First-principles data

* Ni2TiSnO6 [R3]: DFT-PBEsol volume per atom 10 Å³/atom
* GeSb2Te4 [R3m]: DFT (LDA) volume per atom 30 Å³/atom
* LiAg3 [P63/mmc]: PET-MAD-S 1.6 (machine-learned potential) volume per atom 17 Å³/atom
* GaAl3As2SbP [Pm]: PBE+D3 volume per atom 24 Å³/atom